Simulation summary

DFT-r2SCAN gives the Sr 3d level in monoclinic SrBiO3 (P21/c) (reference: strontium, in space group 225) a binding energy EB (E_VBM = 0) of 132.13 eV, a core-level shift (CLS) of -2.07 eV, an initial-state CLS of -3.52 eV and a screening contribution to the core-level shift of 1.46 eV.

DFT-r2SCAN predicts that hexagonal RhB has a pressure coefficient of the highest-frequency mode of 4.9 cm-1/GPa, a −d ln ω_max/d ln V of 2.50, a lowest mode gamma of vibrations at 50 cm-1 or higher of 1.77 and a bulk modulus of 291 GPa.

HSE06 + spin-orbit coupling gives holes in α-TiNBr (Pmmn) a (S²σ/τ)_max at T = 300 K of 6.9 ×10¹⁰ W/(m K² s), a (S²σ/τ)_max at T = 600 K of 15 ×10¹⁰ W/(m K² s) and a (S²σ/τ)_max at T = 900 K of 27 ×10¹⁰ W/(m K² s).

r2SCAN + spin-orbit coupling predicts that orthorhombic ZnTe (Cmcm) (remark: The undoped crystal's own electrons and holes change the coefficient by 10 μV/K or more up to 10²¹ per cm³ at 300 K, up to 10²¹ at 600 K and up to 10²¹ at 900 K, and the second set's often at heavier doping and lower temperature too. Those values hang on the overlap, and on giving electrons and holes the same relaxation time. r2SCAN can close a real gap) has an intrinsic carrier concentration ni at T = 300 K of 1.8e+21 per cm³, an intrinsic carrier concentration ni at T = 600 K of 1.8e+21 per cm³ and an intrinsic carrier concentration ni at T = 900 K of 1.9e+21 per cm³.

DFT-r2SCAN predicts that Gd3CuSiS7 (P63) has a vibrational free energy at 50 K of 40 meV per atom, a vibrational free energy at 100 K of 37 meV per atom, a vibrational free energy at 200 K of 21 meV per atom, a vibrational free energy at 298 K of -5 meV per atom, a vibrational free energy at 600 K of -126 meV per atom and a vibrational free energy at 1000 K of -344 meV per atom.

DFT-r2SCAN gives A-type Pr2O3 (P-3m1) a position of the strongest infrared absorption band of 199 cm^-1, an intensity of the strongest IR band of 1830 km/mol, a total IR intensity of 4456 km/mol and a highest polar LO phonon frequency of 582 cm^-1.

r2SCAN+U predicts that Mg3Ti9O20 (P1) has a formation enthalpy of -3.26 eV/atom.

r2SCAN+U and HSE06 predicts that Ni3FeSe4 (P-43m) (remark: signs depend on the cell's orientation) has a piezoelectric coefficient d31 of -1.8 pC/N, a piezoelectric coefficient d32 of -0.4 pC/N, a piezoelectric coefficient d33 of 0.9 pC/N, a piezoelectric coefficient d34 of 0.4 pC/N, a piezoelectric coefficient d35 of -0.9 pC/N and a piezoelectric coefficient d36 of 9.2 pC/N.